Simulation summary

Q: What does HISS give for an N dangling bond (backed by three Ga) with Se in place of the N near the interface of Si3N4 on the polar faces of GaN (1.0 Å into the GaN from interface 2, the N face, (000-1), of GaN against Si3N4) (remark: one site in one model; shallow levels aren't counted)?
A: The energetically favoured charge state with E_F at the top of the GaN valence band is 2 e and the favored charge state under n-type-limit conditions, E_F = E_C of GaN is 0.00 e.

Q: What does LAK on r²SCAN geometries give for a Ga atom (bonded to 4 O; 3.51 Å from the defect) at an O vacancy with one H 2.3 Å away (charge -1; as H on metal; the missing O was bonded to 1 In and 3 Ga; the metals nearest to the vacant site are Ga at 1.6 Å, Ga at 1.7 Å, Ga at 2.3 Å, In at 2.7 Å and Ga at 3.3 Å) in In-Ga-O in the amorphous phase (In:Ga at. ratio 1:2) (remark: such values missed their lab check; a learned potential made the glass; metals trap two of the electrons, and in HSE06 such forms are almost never as stable as charge +1)?
A: The gallium-71 quadrupolar coupling C_Q is 26.1 MHz.

Q: What does PBEsol give for the band of the wag of CH2 bonded to C and N (3 modes per cell) at the reacting site after the step Si-H* + Hf(NEtMe)4 → Si-Hf(NEtMe)3* + HNEtMe on H-terminated Si₀.₅Ge₀.₅(100)-(2×1) (one H per dimer atom) (slab model with a cell area of 1.2 nm²) (remark: one random arrangement of the alloy; the product may have lower forms)?
A: The mean harmonic wavenumber weighted by IR intensity is 1308 cm-1.

Task: estimate the LAK on r²SCAN geometries result for an O atom (bonded to 2 In and 2 Ga; 3.61 Å from the defect) at an O vacancy with one H 3.5 Å away (charge -1; as H on metal; the missing O was bonded to 3 In and 1 Ga; the metals nearest to the vacant site are In at 1.6 Å, In at 1.8 Å, In at 2.2 Å, Zn at 3.5 Å and Ga at 3.6 Å) in amorphous InGaZnO₄ (a-InGaZnO₄) (remark: such values missed their lab check; a learned potential made the glass; metals trap two of the electrons, and in HSE06 such forms are almost never as stable as charge +1; the sign means little, as η is near 1).
Answer: nuclear quadrupole coupling constant C_Q of ¹⁷O -1.23 MHz

Q: What does PBEsol give for the band of the C-H stretch of CH bonded to two C and Hf (8 modes per cell) at the reacting site after the step O-H* + Hf(MeCp)2Me(OMe) → O-Hf(MeCp)2Me* + MeOH on α-cristobalite SiO₂(101) with a single-silanol density of 4.9 nm⁻² (slab model with a cell area of 1.6 nm²) (remark: not checked against measurements; the product may have lower forms)?
A: The out-of-plane IR intensity per cell is 15 km/mol.

Task: estimate the r2SCAN result for an O vacancy with added NH near the a-Al₂O₃/a-InGaZnO₄ interface (within non-crystalline InGaZnO₄, 6.4 Å from interface no. 1) (remark: one site in one model; the defect moves or rebonds away from this site; a lower structure may be missing; the passivant doesn't stay bonded at the defect; includes a wider rearrangement of the stack; an unsure charge correction; its depth differs with its charge; not checked against measurements).
Answer: binding energy E_B relative to the NH radical in vacuum (electron chemical potential at the VBM of amorphous InGaZnO₄, positive means bound) 4.32 eV and energy gained on binding a free NH radical with the Fermi energy at midgap in amorphous InGaZnO₄ 2.43 eV

Q: What does RPBE//rev-vdW-DF2 give for the reaction Si2H6* → SiH3SiH2* + H* on Si-terminated tetragonal MoSi2(112) precovered with 3.6 (Cp) per nm² (periodic surface cell of 1.65 square nanometres) (remark: the layer rearranges into a higher form than its reference, and a lower one may exist; the search may have missed a lower arrangement of the layer; the reactant is unbound in this method, so this means little)?
A: The activation barrier relative to the adsorbed reactant is 1.57 eV.

Task: estimate the r²SCAN+rVV10//rev-vdW-DF2 result for the reaction Ni(CH2CHCH2)(Cp)* → Ni(Cp)* + CH2CHCH2* on Ni-terminated δ-Ni2Si(100) (axes b < a < c) precovered with 3.8 Cl per nm² (1.05 nm² cell) (remark: the same calculation in rev-vdW-DF2 missed its lab check on clean surfaces' barriers; the layer rearranges into a higher form than its reference, and a lower one may exist; the barrier may be too high, as the path starts above the reactants' lowest state).
Answer: activation barrier relative to the adsorbed reactant 0.65 eV

Task: estimate the r²SCAN on r²SCAN+rVV10 geometries result for one CH4 molecule in non-crystalline TiSi₂O₆ (at one cell's bottleneck, in a ring of 3 Ti, 4 Si and 7 O atoms, centred 2.17 Å from the nearest atom of the undisturbed glass, closest contact H to O 2.09 Å) (remark: not checked against measurements; a learned potential made the glass; counted from a lower form of the glass).
Answer: activation energy for diffusion, from the most stable site to the top of the easiest path through the glass 1.87 eV

Task: estimate the r2SCAN result for a Zn atom (bonded to 3 O; to 4 O without the defect; 1.77 Å from the defect) at an O vacancy (charge 0; the missing O was bonded to 2 Ga and 1 Zn; nearest metals Ga at 1.5 Å, Zn at 1.8 Å, In at 2.5 Å, Ga at 3.0 Å and Zn at 3.2 Å) in amorphous In-Ga-Zn oxide (In:Ga:Zn = 2:3:1) (remark: such values missed their lab check; a learned potential made the glass; the sign means little, as η is near 1).
Answer: ⁶⁷Zn quadrupole coupling constant (C_Q) -15.5 MHz and η_Q 0.92

Task: estimate the r²SCAN + T-matrix and Boltzmann transport result for Ba on In's site in bixbyite In2O3 [Ia-3] (S6-symmetric In site, charge -1, no free-carrier scattering, 1e20 defects/cm³) (remark: this method missed its lab check on dopants that give free carriers).
Answer: average inverse relaxation time for phonon-defect scattering at 0.5 THz (mass term only) 0.00061 ns⁻¹, average inverse relaxation time for phonon-defect scattering at 1 THz (mass term only) 0.010 ns⁻¹, average inverse relaxation time for phonon-defect scattering at 1.5 THz (mass term only) 0.060 ns⁻¹, average inverse relaxation time for phonon-defect scattering at 2 THz (mass term only) 0.26 ns⁻¹, average inverse relaxation time for phonon-defect scattering at 3 THz (mass term only) 4.7 ns⁻¹ and average inverse relaxation time for phonon-defect scattering at 4 THz (mass term only) 3.5 ns⁻¹

Task: estimate the HSE06 on r²SCAN geometries result for an O atom (bonded to 2 In and 2 Zn; 3.48 Å from the defect) at interstitial H (charge -1; as a hydroxyl; nearest metals Zn at 2.0 Å, Zn at 2.3 Å, Zn at 2.5 Å, Zn at 2.5 Å and Zn at 2.8 Å) in In-Zn-O in the amorphous phase (In:Zn at. ratio 1:5) (remark: such values missed their lab check; a learned potential made the glass; it may ionize in a larger cell; metals trap two of the electrons, and in HSE06 such forms are almost never as stable as charge +1).
Answer: nuclear quadrupole coupling constant C_Q of ¹⁷O -1.78 MHz

Q: What does rev-vdW-DF2//r²SCAN+rVV10 give for the etch step (*N)2(*NH)SiCl + HF(g) + HF(g) → (*N)2SiClF + *NH2 + HF(g) (HF breaking the Si-N back bond (to *NH), with a second HF as the proton's relay) on β-Si₃N₄(0001) with 6.0 × 10¹⁴ Cl/cm² and 6.0 × 10¹⁴ NH/cm² (lateral cell size: 1.50 nm²) (remark: not checked against measurements; the path runs on past a lower adduct)?
A: The reaction energy from separated reactants to separated products is 1.25 eV, the ΔE (separated reactants → adsorbed products) is 0.97 eV and the desorption energy of the gas-phase product is 0.28 eV.

Q: What does harmonic transition-state theory on RPBE//rev-vdW-DF2 give for the reaction Rh(cyclo[CH2CH2CHCHCH2CHCHCH])(Cp)* → Rh(Cp)* + cyclo[CH2CH2CHCHCH2CHCHCH]* on Rh(100) (remark: an adsorbate's ring lies on the surface, and has nearly left its metal; close to its periodic image, so may depend on the cell's size; DFT didn't follow the whole path; an earlier saddle may be higher)?
A: The log10(k_f/s⁻¹) at 200 °C is 4.2, the log10(k_f/s⁻¹) at 300 °C is 5.6 and the log10(k_f/s⁻¹) at 400 °C is 6.6.

Task: estimate the B3LYP-D4/C-PCM result for the first saddle point on the reaction path for Si–N bond breaking by water with H₃PO₄ assistance in the water-solvated SiCN model cluster SiF₃-N(CH₃)₂ (3 further explicit waters, etchant at 1 mol/L, associative path; at this point: Si-O forms and H transfer).
Answer: length of the Si–N bond to the leaving group 1.745 Å, imag. freq. (abs. value) 880 cm-1, Si···O distance for the bond being formed 2.836 Å and ∠(forming bond, bond to LG) 79 deg

Q: What does LAK on r²SCAN geometries give for a Ga atom (bonded to 5 O; 2.66 Å from the defect) at interstitial H (charge -1; as a hydroxyl; nearest metals Zn at 2.4 Å, Zn at 2.5 Å, Ga at 2.6 Å, Ga at 2.7 Å and Zn at 2.7 Å) in Ga-Zn-O in the amorphous phase (Ga:Zn at. ratio 1:1) (remark: such values missed their lab check; a learned potential made the glass; metals trap two of the electrons; includes a lasting rearrangement of the glass)?
A: The gallium-71 quadrupolar coupling C_Q is 11.8 MHz.

Task: estimate the r²SCAN+rVV10 result for an α-In₂Se₃-type monolayer of In₂S₂Se (S-In-S-In-Se from the bottom) (vs. polar structure (tetrahedral metal below), AbCaB phase with octahedral metals and centred middle anion, lattice relaxed separately) (remark: not checked against measurements).
Answer: total energy referenced to the polar state 44.91 meV per 5-atom cell

Q: What does r²SCAN+rVV10 give for SiH₂Cl₂ on the bare Ge(111) (2×2) adatom–rest-atom surface (adsorbed as the whole molecule, 0.60 per square nanometre) (remark: this method missed its lab check; at best metastable, as a reacted form is lower in r2SCAN+rVV10)?
A: The energy of adsorption, negative when adsorption is favorable is -0.40 eV.

Q: What does r²SCAN with a full core hole give for an O atom (neighbours Zn at 2.07 Å (which has 4 O), In at 2.12 Å (4 O), In at 2.17 Å (6 O), In at 2.24 Å (6 O)) in amorphous In-Zn oxide (In:Zn = 2:1) (defect-free, quenched sample 1, 1 eV broadening, energy scale calibrated to ZnO's measured peak) (remark: such values missed their lab check; a learned potential made the glass)?
A: The X-ray absorption onset E_onset at the O K edge (0.25 Mb criterion) is 531.74 eV, the O K-edge absorption centroid position in the 528–548 eV window is 538.23 eV, the O K-edge XAS peak position (1st of 3 peaks) is 534.3 eV, the hν at the 2nd of 3 O K-edge absorption maxima is 537.8 eV and the E_peak (O K-edge absorption, peak 3 of 3) is 544.3 eV.

Task: estimate the r2SCAN result for diffusion of Si along the fcc Ir Σ5 (210)[001] symmetric tilt GB (remark: this method missed its lab check).
Answer: relative energy of substitutional Si, referenced to the most stable Si state there 0.00 eV, relative stability of the Si_Ir–V_Ir pair (energy above the most stable Si state there) 1.27 eV and ΔE of the Si interstitial or interstitialcy vs. the most stable Si configuration there 0.46 eV

Task: estimate the HSE06-D3(BJ)//r²SCAN+rVV10 with a ωB97M-V cluster correction result for the reaction Si-H* + VO(OiPr)3 → Si-VO(OiPr)2* + iPrOH (ligand exchange on a hydrogen-ended surface) on Si(100)-(2×1), with one H on each dimer atom (1.18 nm² cell) (remark: not checked against measurements; crowded by its periodic images).
Answer: ΔE‡ (from the adsorbed state) 1.70 eV, relative energy of the transition state (zero = separated reactants) 0.87 eV, backward barrier from the adsorbed products 0.77 eV and overall energy barrier including desorption (largest rise from any state to a later one) 1.70 eV

Task: estimate the HSE06 on r²SCAN geometries result for an O atom (bonded to 1 In and 2 Ga at 1.88 to 2.22 Å) in In-Ga-O in the amorphous phase (In:Ga at. ratio 2:1) (quenched structure 7, no defects) (remark: such values missed their lab check; a learned potential made the glass).
Answer: nuclear quadrupole coupling constant C_Q of ¹⁷O 2.96 MHz

Task: estimate the harmonic transition-state theory on RPBE//rev-vdW-DF2 result for the surface step Cu(dmap)2* → Cu(CH₃N(CH₃)CH₂C(CH₃)O)(dmap)* + H* on the Al-terminated θ-CuAl₂(001) surface with a precoverage of 5.5 C₂H₅ per nm² (1.83 nm² cell, dmap: 1-dimethylamino-2-propoxide) (remark: the surface itself rearranges; the layer rearranges into a higher form than its reference, and a lower one may exist; may be too fast, as any rise to the separated fragments isn't counted).
Answer: log10 of the reactive sticking probability at 300 °C, assuming no blocking by the layer -53.0

Task: estimate the r2SCAN result for a freestanding 0.22 nm (100) film of TaC (tantalum carbide) [Fm3̄m] (1-atomic-layer slab, [011] transport direction, 300 K) (remark: not checked against measurements; magnetic here, unlike the bulk, perhaps spuriously).
Answer: Sharvin conductance per width G_Sh/W at a Fermi-level offset of -0.2 eV 1.42 G₀/nm, Sharvin conductance per width G_Sh/W at a Fermi-level offset of -0.1 eV 1.34 G₀/nm, Sharvin conductance per width G_Sh/W at a Fermi-level offset of +0.1 eV 0.951 G₀/nm and Sharvin conductance per width G_Sh/W at a Fermi-level offset of +0.2 eV 0.844 G₀/nm